First-principles data

With rev-vdW-DF2, we obtain for rhombohedral ordered SnS$_{0.25}$Se$_{0.25}$Te$_{0.5}$ (#166) (at 1.5 GPa) a theoretical band gap of 0.00 eV.
With HSE, we obtain for monoclinic ordered SnS$_{0.75}$Te$_{0.25}$ (#12) (keeping the Pb$_{4}$S$_{3}$Te lattice) a theoretical band gap of 0.17 eV.